Simulation summary

SnHf3S8 (P2/m, #10) | PBE+D3(BJ) | avg. NN distance at the Sn site (6 neighbors): 2.574 angstrom